First-principles data

formula & symmetry & system & functional & remark & result \\
\hline
hydroxylated monoclinic HfO2(-111), with 2.3 terminal OH and 2.3 bridging OH per nm², then modified (OH replaced by F: 4.6 per nm²) & - & recoil ejection of Hf from the surface, kick along the outward normal to the Hf atom, which has 5 Hf-O and 2 Hf-F bonds to the surface and lies 1.19 Å below the highest atom, 1.31 nm² cell at 0 K & DFT (r2SCAN) & not checked against measurements & frozen-atom removal energy (to take neutral Hf far away with every atom frozen) 25.67 eV \\
fragmentation of surface-bound SiI$_3$CH$_3$ into surface-bound CH$_3$ and SiI$_3$ on the silicon-terminated (10$\bar{1}$1) face of MoSi$_2$ in its hexagonal form & - & - & harmonic transition-state theory on rev-vdW-DF2 & this method missed its lab check on barriers; the surface itself rearranges; an adsorbate has partly split & log10 of the backward rate constant in s⁻¹ (300 °C, per site at unit coverages) -9.5 \\
V_N–H pair near the Si$_3$N$_4$/GaN heterointerface on the polar faces & - & at a depth of 1.4 Å in GaN, measured from interface 1 between its Ga face (0001) and Si$_3$N$_4$ & TASK & one site in one model; the passivant doesn't stay bonded at the defect; the defect moves or rebonds away from this site; its depth differs with its charge; the same calculation in HSE06 missed its lab check & transition level above valence band of GaN (+2/+1) 1.64 eV; transition level above valence band of GaN (+1/0) 1.70 eV; transition level above valence band of GaN (0/-1) 3.01 eV; transition level above valence band of GaN (-1/-2) 3.04 eV \\
a-Ga-Zn-O (cation ratio Ga:Zn = 1:2) & - & O atom (bonded to 1 Ga and 3 Zn; 3.95 Å from the defect) at interstitial H (charge +1; as a hydroxyl; nearest metals Zn at 2.2 Å, Ga at 2.5 Å, Zn at 2.5 Å, Zn at 2.9 Å and Ga at 3.0 Å) & HSE06 on r2SCAN geometries & such values missed their lab check; a learned potential made the glass & quadrupole coupling C_Q of ¹⁷O -3.72 MHz \\
In dangling bond with two P and one O back bonds near the interface between Al$_2$O$_3$ and In-terminated InP(001) & - & 0.4 Å into the InP from interface 2, the lower cation-terminated (001) face of InP against Al2O3, total charge 0, reaction: In-H + H2O → In-OH + H2 & r2SCAN+rVV10 + transition-state theory with a kT/h prefactor & one path at one site in one model; an end point may not be fully relaxed; not checked against measurements & log10 of the zero-point-corrected reverse rate per second (at 125 °C) -2.9; log10 of the zero-point-corrected reverse rate per second (at 400 °C) 3.8 \\
reaction Mo(N(CH3)2)4(g) + 4 N2H4(g) → Mo(s) + 8 HCN(g) + 16 H2(g) + 2 N2(g) & - & - & CCSD(T) with measured sublimation enthalpies & - & reaction enthalpy at 298 K 5.55 eV \\
aqueous-phase attack of the OH⁻ ion that cleaves the Si–N bond of SiF$_3$-N(SiH$_3$)$_2$ (a cluster representing silicon nitride) & - & microsolvated by 4 extra waters, 1 mol/L etchant, associative route & ωB97M-V/C-PCM//B3LYP-D4 & this method missed its lab check; no saddle was found, so a constrained structure stands in for it; in ωB97M-V/SMD it lies below a neighboring minimum, so is no barrier from that side & Gibbs energy of the first transition state relative to the separated reactants (Si-O forms, 25 °C) 37.3 kJ/mol \\
amorphous phase of InGaZnO$_4$ & - & reaction In-O + NH3 → In-NH2 + H-O of one molecule with one In-O bond, one typical site: 2.19 Å bond, attacked In with 6 O neighbors, leaving O with 4 In neighbors, angles to the bond 108°, 112° and 139° & PBE0-D3(BJ) on r2SCAN+rVV10 geometries & a learned potential made the glass; the attacked bond doesn't fully break & calculated gap of the cell at Γ (at the transition state) 2.96 eV; calculated gap of the cell at Γ (in the product) 3.04 eV \\
C & Fd$\bar{3}$m, no. 227 & substitutional Co dopant ($\mathrm{Co_{C}}$), charge -1, spin 1, about C3v symmetry, nucleus: C with 4 C at 1.53 to 1.55 Å, 3.86 Å from the atom with the most spin, mean of 3 alike & hybrid DFT (HSE06) & - & isotropic ¹³C hyperfine coupling a 4.65 MHz; axial ¹³C hyperfine coupling b (A∥ = a + 2b) 0.62 MHz; net spin on the atom (in its Voronoi cell) 0.008 electrons; net s spin on the atom (in its PAW sphere) 0.001 electrons; net p spin on the atom (in its PAW sphere) 0.004 electrons \\
the reaction CHCHCHCH* → CHCHCCH* + H* on Hf/N-terminated HfN(100) & - & - & harmonic transition-state theory on RPBE//rev-vdW-DF2 & - & log10 of the forward rate constant in s⁻¹ (200 °C) 1.8; log10 of the forward rate constant in s⁻¹ (300 °C) 3.8; log10 of the forward rate constant in s⁻¹ (400 °C) 5.3; log10 of the backward rate constant in s⁻¹ (300 °C, per site at unit coverages) 5.0 \\
S diffusion along the Σ27 (115)[1-10] symmetric tilt grain boundary in fcc Cu & - & - & DFT (PBEsol) & the same calculation in r2SCAN missed its lab check & energy of the substitutional S above the most stable state of S there 0.00 eV; energy of the pair of substitutional S and a vacancy on Cu sites above the most stable state of S there 0.57 eV; energy of the S interstitial or interstitialcy above the most stable state of S there 0.50 eV \\
AlN(0001) with 0.75 ML F (relative to top-layer Al) & - & reaction Al* + F* + Si(CH3)3(OCH3)(g) → Al(OCH3)* + SiF(CH3)3(g) at a top Al atom (originally bonded to 3 N and 3 F), A = 1.33 nm² per surface cell & ωB97M-V//r2SCAN+rVV10 & not checked against measurements; the polar slab has an unscreened field & reaction energy of the ligand's uptake -0.63 eV \\
gas-phase channel e⁻ + ScCl$_3$·C4H8O → ScCl$_3$ + C4H8O•⁺ + 2 e⁻ & - & thf: tetrahydrofuran & ωB97M-V//ωB97X-D3(BJ) & not checked against measurements & thermochemical threshold energy at 0 K 10.89 eV \\
SiH3N(CH3)2 adsorbed on Si-terminated PtSi(011) (axes b < a < c) precovered with 3.8 CH2CHCH2 per nm² & - & 1.58 nm² cell & rev-vdW-DF2 & - & C-N bond length within the adsorbate 1.45 Å; N-Si bond length within the adsorbate 1.73 Å; longest Si-H bond length within the adsorbate 1.51 Å \\
monoclinic ZrO2 & P21/c & Ca on Zr's site next to interstitial H, charge 0, spin 1/2, about C1 symmetry, nucleus: H with 1 O at 0.98 Å, 1 Ca at 2.21 Å and 1 Zr at 2.45 Å, part of the defect, 3.01 Å from the atom with the most spin & PBEsol on HSE06 geometries & this charge is never the stable one & isotropic ¹H hyperfine coupling a -0.71 MHz; axial ¹H hyperfine coupling b (A∥ = a + 2b) 1.65 MHz; net spin on the atom (in its Voronoi cell) 0.001 electrons \\
C-type Y$_2$O$_3$ & - & substitutional Ni on the Y site ($\mathrm{Ni_{Y}}$), charge -2, spin 1/2, on the Y site with 6 O at a mean 2.28 Å, about C1 symmetry, nucleus: Y with 6 O at 2.22 to 2.33 Å, 3.24 Å from the atom with the most spin & r2SCAN on HSE06 geometries & hardly checked against measurements for such a metal; the isotropic part lacks core polarization & isotropic ⁸⁹Y hyperfine coupling a 3.56 MHz; axial ⁸⁹Y hyperfine coupling b (A∥ = a + 2b) 0.23 MHz \\
Si(100)-2×1 surface saturated with H–Si–Si–OH dimers, all oriented the same way within a row & - & surface Si atom (bonded to 3 Si, and to Si of the adsorbate; 1.6 Å below the adsorbate-free surface's top heavy atom) beside reacted SiF2 (turned into F2HOSi (with OH from the slab, on Si)), adsorption density 0.85 nm⁻² & r2SCAN ΔSCF on r2SCAN+rVV10 geometries & its lab check passed, but had no case like this; the surface is metastable, as it has a lower form; other products may be lower & core-level Si 2p3/2 binding energy (from the vacuum level of the adsorbate-free surface, calibrated to one measured line) 103.69 eV; core-level Si 2p3/2 binding-energy shift (relative to the substrate's own line) 0.12 eV; initial-state part of the Si 2p3/2 shift (relative to the substrate's own line) -0.07 eV; final-state (screening) part of the Si 2p3/2 shift (relative to the substrate's own line) 0.19 eV \\
β-Si3N4(0001) with 6.0 NH2 and 6.0 NH per nm² & - & band of the scissor of NH2 bonded to Si (4 modes per cell) at the reacting site before the step N-H* + HfCl4 → N-HfCl3* + HCl, 1.5 nm² cell & rev-vdW-DF2 & not checked against measurements & infrared intensity (per cell, field normal to the surface) 120 km/mol \\
hydroxylated wz-ZnO(0001) with 5.6 bridging OH per nm² & - & reaction O-SnI3* + H2O → O-SnI2(OH)* + HI (co-reactant's ligand exchange; following O-H* + SnI4 → O-SnI3* + HI; the grafted Sn is bonded to two O of the surface; one surface proton has also moved), lateral cell area of 1.08 nm² & r2SCAN+rVV10 & not checked against measurements; other bonds change too; the polar slab has an unscreened field & reaction energy (from the separated reactants to the separated products) 1.31 eV; reaction energy (from the separated reactants to the adsorbed products, before desorption) 0.84 eV; desorption energy of the gaseous product 0.47 eV \\
GaN(0001), with three F for every four top Ga atoms & - & reaction Ga(Me2amd)2* + F* + H(Me2amd)(g) → Ga(Me2amd)3* + HF(g) (Me2amd = N,N'-dimethylacetamidinate) at a top Ga atom (originally bonded to 3 N and 3 F), 1.40 nm² cell & RPBE//r2SCAN+rVV10 & not checked against measurements; a state may be metastable; the polar slab has an unscreened field & reaction energy of the ligand's uptake 1.50 eV \\
alpha-Al2O3 & R-3c & interstitial Pt, net spin 0 μB at charge +4 and 1 μB at charge +3 & hybrid DFT (HSE06) & the same atoms are lower as another defect; an unsure charge correction & transition level above valence band (+4/+3) 2.17 eV; transition level below conduction band (+4/+3) 5.94 eV \\
BiSbTe$_3$ & P2/m, no. 10 & substitutional Re on the Sb site ($\mathrm{Re_{Sb}}$), ordered alloy & hybrid DFT (HSE06) & this method missed its lab check & highest stable charge 1 e; lowest stable charge 0.00 e \\
HCN on Al-terminated D0₂₃-ZrAl$_3$(110) & - & - & RPBE//rev-vdW-DF2 & the same calculation in rev-vdW-DF2 missed its lab check & adsorption energy (negative if bound) -1.12 eV; formation energy (against CH4(g), NH3(g) and H2(g)) 2.08 eV \\
gaseous Y(MeCp)3 & - & name: tris(methylcyclopentadienyl)yttrium & G0W0@ωB97X-D3(BJ)//ωB97X-D3(BJ) & not checked against measurements & binding energy of occupied level 13 (counted from the highest, with levels of like energy grouped) 17.8 eV; binding energy of occupied level 14 (counted from the highest, with levels of like energy grouped) 21.0 eV; binding energy of occupied level 15 (counted from the highest, with levels of like energy grouped) 21.9 eV; binding energy of occupied level 16 (counted from the highest, with levels of like energy grouped) 23.6 eV; binding energy of occupied level 17 (counted from the highest, with levels of like energy grouped) 26.3 eV; binding energy of occupied level 18 (counted from the highest, with levels of like energy grouped) 31.3 eV \\
an Al vacancy near the interface of pseudomorphic Al0.25Ga0.75N on GaN(0001) & - & 6.1 Å into the Al0.25Ga0.75N from interface 2, the N face, (000-1), of GaN against Al0.25Ga0.75N, at a site bonded to 4 N & DFT (r2SCAN) & one site in one model; the defect moves or rebonds away from this site; the same calculation in HSE06 missed its lab check & effective correlation energy U (charge +3) 0.90 eV \\
Ta$_2$O$_5$ (amorphous, 4.7 surface OH per nm²) & - & N atom (bonded to 2 C, and to Ta of the surface) of intact adsorbed pyridine, adsorption density 0.79 nm⁻² & HSE06 ΔSCF on r2SCAN+rVV10 geometries & not checked against measurements; one small patch, and a learned potential made the glass; the surface is metastable, as it has a lower form & core-level N 1s binding-energy shift (relative to N bonded to 2 C in gaseous pyridine) -0.14 eV \\
NH$_3$-mediated Si–N bond cleavage in the Si(NHSiH$_3$)$_3$-NH$_2$ cluster model of SiN_x in water & - & microsolvated by 3 extra waters, 1 mol/L etchant, associative route & r2SCAN-D4/SMD//B3LYP-D4 & this method missed its lab check & Gibbs energy of the reactant complex relative to the separated reactants (25 °C) 19.5 kJ/mol; Gibbs energy of the first transition state relative to the separated reactants (Si-O forms and H transfer, 25 °C) 56.3 kJ/mol; Gibbs energy of the first intermediate relative to the separated reactants (adduct, 25 °C) 57.5 kJ/mol; Gibbs energy of the second transition state relative to the separated reactants (H transfer, 25 °C) 52.7 kJ/mol; Gibbs energy of the second intermediate relative to the separated reactants (adduct, 25 °C) 3.8 kJ/mol; Gibbs energy of the third transition state relative to the separated reactants (Si-N forms, 25 °C) 66.9 kJ/mol \\
SiH$_3$N(CH$_3$)$_2$* → N(CH$_3$)$_2$* + SiH$_3$* on Si-terminated Mo$_3$Si(110) with 3.0 CO nm⁻² preadsorbed & - & lateral cell area: 1.35 nm² & rev-vdW-DF2 & - & N-Si distance in the transition state (breaking bond) 2.35 Å; magnitude of the transition state's imaginary frequency (rigid slab) 322 cm-1; net Bader charge on the adsorbate in the transition state -0.47 e; zero-point correction to the forward barrier -0.04 eV \\
ZnSe & - & H interstitial defect ($\mathrm{H_{i}}$), charge -1, atom: Se with 4 Zn at 2.42 to 2.90 Å, 4.7 Å from the defect & HSE06 ΔSCF on r2SCAN geometries & such values missed their lab check, which had only other elements & core-level Se 3d binding-energy shift (relative to the perfect crystal) -0.68 eV \\
metathesis reaction SiBr$_4$ + GeH$_4$ → SiHBr$_3$ + GeH$_3$Br in the gas phase & - & - & ωB97X-D3(BJ) & - & Si-H distance (new bond in the first product) 1.47 Å; Si-H Mayer bond order (new bond in the first product) 0.94; Hirshfeld charge on the Si in the first product 0.28 e; Ge-Br distance (new bond in the second product) 2.30 Å; Ge-Br Mayer bond order (new bond in the second product) 1.01; Hirshfeld charge on the Ge in the second product 0.30 e \\
H2O attack on the Si–Si bond of the silicon model cluster Si(OH)$_3$–Si(OH)$_3$ in aqueous solution & - & neat H₂O, associative path, 3 added explicit H₂O & ωB97M-V/C-PCM//B3LYP-D4 & this method missed its lab check; in ωB97M-V/SMD it lies below a neighboring minimum, so is no barrier from that side & Gibbs energy of the first transition state relative to the separated reactants (Si-O forms and 2 H transfers, 25 °C) 89.1 kJ/mol \\
Cu_6/InP(110) (clean surface) & - & adsorption only, no surface reaction & HSE06+D3(BJ)//r2SCAN+rVV10 & the same calculation in r2SCAN+rVV10 missed its lab check; may include a change of the surface itself; an atom lies within the surface; the two forms lie at unlike depths, so it's no preference of shape; rests on an intact structure that is metastable against reacting with the surface; the flat form isn't level & energy of the heaped or upright form less the flat-lying form 0.09 eV \\